When MoCl5 adsorbed on a full inhibitor layer of pinacolborane (bound by HBpin + H* → BC6H12O2* + H2; 1.7 per nm²) on a-Si3N4 with an areal density of 4.3 per nm² for NH2 and 4.3 per nm² for NH (1.16 nm² cell) is calculated with HSE06-D3(BJ)//r2SCAN+rVV10 (remark: not checked against measurements; its electronic state is in doubt; one patch of a glass that a learned potential made; the slab has a lower form), the molecular ΔE_ads (negative for binding) is -0.78 eV. When tetrakis(dimethylamido)hafnium adsorbed on a full inhibitor layer of (dimethylamino)trimethylsilane (bound by SiMe3(NMe2) → SiC5H14N* + ½ H2; 2.0 per nm²) on clean molybdenum (110) surface (1.54 nm² cell) is calculated with r2SCAN+rVV10 (remark: not checked against measurements), the molecular ΔE_ads (negative for binding) is -0.64 eV. When 2,2,6,6-tetramethyl-3,5-heptanedione (enol) adsorbed on bare W(110) (1.48 nm² cell) is calculated with rev-vdW-DF2//r2SCAN+rVV10 (remark: this method missed its lab check on desorption), the molecular ΔE_ads (negative for binding) is -2.68 eV. We ran ωB97M-V//r2SCAN+rVV10 on HfI4 adsorbed on a full inhibitor layer of acetic acid (bound by AcOH + OH* → C2H3O2* + H2O; 3.4 per nm²), less one molecule per cell, on amorphous SiO2 with 4.1 OH/nm² (1.45 nm² cell) (remark: not checked against measurements; one patch of a glass that a learned potential made; the slab has a lower form) and found that its molecular ΔE_ads (negative for binding) is -1.58 eV.